At the AM05 level, Na4BaSb2 (space group R-3m) shows a hole eff. mass (directional harmonic avg.) of 0.475 m_0.
At the PBEsol+D3 level, HgCd2Mg2Se5 (space group Imm2, #44) shows a hole eff. mass (directional harmonic avg.) of 0.347 m_0.